According to r²SCAN+rVV10, α-WSi2 has a density of 9.95 g/cm^3, a signed distance to the hull of all other phases (positive above) of -107 meV atom⁻¹, a cohesion energy of 6.34 eV atom⁻¹ and a D(E_F) of 0.06 per eV per atom. When it is measured, the density is 9870 kg/m³ (C11b).